First-principles data

Calculations on Tl2URu3O12 (P1, triclinic) with r2SCAN yield an average Bader charge of Tl of 0.96 e, an average Bader charge of U of 3.02 e, an average Bader charge of Ru of 2.20 e and an average Bader charge of O of -0.96 e.
With r2SCAN, we obtain for Ni5Al (Cmmm) an average Bader charge of Ni of -0.41 e and an average Bader charge of Al of 2.07 e.
With r2SCAN, we obtain for LaMgAu4Al2 (R-3m, rhombohedral) an average Bader charge of La of 1.68 e, an average Bader charge of Mg of 1.63 e, an average Bader charge of Au of -1.59 e and an average Bader charge of Al of 1.53 e.
With r2SCAN, we obtain for Ag6ZnIn3 (P2_1/m, monoclinic) an average Bader charge of Ag of -0.20 e, an average Bader charge of Zn of 0.24 e and an average Bader charge of In of 0.31 e.
Calculations on Ba3Rh2IrO9 (R-3m, rhombohedral) with r2SCAN yield an average Bader charge of Ba of 1.63 e, an average Bader charge of Rh of 1.51 e, an average Bader charge of Ir of 1.72 e and an average Bader charge of O of -1.07 e.
Calculations on CsRbTlBr3 (P2_1/m, monoclinic) with r2SCAN+rVV10 yield an average Bader charge of Cs of 0.84 e, an average Bader charge of Rb of 0.84 e, an average Bader charge of Tl of 0.64 e and an average Bader charge of Br of -0.77 e.
Calculations on PdCu5Si2 (Immm, orthorhombic) with r2SCAN yield an average Bader charge of Pd of -0.39 e, an average Bader charge of Cu of 0.01 e and an average Bader charge of Si of 0.18 e.
With r2SCAN, we obtain for Mg7In12Ga (R-3, rhombohedral) an average Bader charge of Mg of 1.44 e, an average Bader charge of In of -0.73 e and an average Bader charge of Ga of -1.31 e.
With r2SCAN, we obtain for perovskite LaInO3 an average Bader charge of La of 2.15 e, an average Bader charge of In of 1.94 e and an average Bader charge of O of -1.36 e.
Calculations on GaPaF6 (Fm-3m, cubic) with r2SCAN yield an average Bader charge of Ga of 0.98 e, an average Bader charge of Pa of 3.27 e and an average Bader charge of F of -0.71 e.
Calculations on SrPtCl6 (C2/c, monoclinic) with r2SCAN+rVV10 yield an average Bader charge of Sr of 1.66 e, an average Bader charge of Pt of 1.06 e and an average Bader charge of Cl of -0.45 e.
With r2SCAN+U, we obtain for Mn13Al4Sb2Si2O28 (C2/m, monoclinic) an average Bader charge of Mn of 1.53 e, an average Bader charge of Al of 2.56 e, an average Bader charge of Sb of 3.03 e, an average Bader charge of Si of 3.31 e and an average Bader charge of O of -1.53 e.
Calculations on Pd5Al2Si (Pbam, orthorhombic) with r2SCAN yield an average Bader charge of Pd of -0.91 e, an average Bader charge of Al of 1.83 e and an average Bader charge of Si of 0.89 e.
With r2SCAN+rVV10, we obtain for BaTeSe2 (C222, orthorhombic) an average Bader charge of Ba of 1.45 e, an average Bader charge of Te of 0.01 e and an average Bader charge of Se of -0.73 e.
Calculations on Ba3(AsO4)2 (R-3m, rhombohedral) with r2SCAN yield an average Bader charge of Ba of 1.65 e, an average Bader charge of As of 2.78 e and an average Bader charge of O of -1.31 e.
Calculations on Fe4O5 (Cmcm) with r2SCAN+U yield an average Bader charge of Fe of 1.67 e and an average Bader charge of O of -1.34 e.